Mg2Zn3CdSe2Te4 in C2 by DFT-PBEsol → cell volume per atom 28.4 Å³/atom
Pd7Zn in I4/mmm by PET-OMAD-S (machine-learned potential) → cell volume per atom 14.3 Å³/atom